DFT results

compound & symmetry & system & functional & result \\
\hline
molybdenum dioxide & I41/amd, no. 141 & - & r2SCAN+D3(BJ) & computed VBM–CBM gap 0.00 eV \\
Al3B2N6Y & P3m1, no. 156 & cell parameters taken from InAl3B2N6 & GGA-PBEsol & average electron effective mass 1.45 m_0 \\
SnZnPF & P4/mmm & - & CHGNet 0.3.0 (machine-learned potential) & incompressibility 74 GPa \\
GaHgInTe4 & I-4, no. 82 & (001) biaxial strain, ε = +1.5% & GGA-PBE & out-of-plane strain ε⊥ for the (001) orientation -1.620 % \\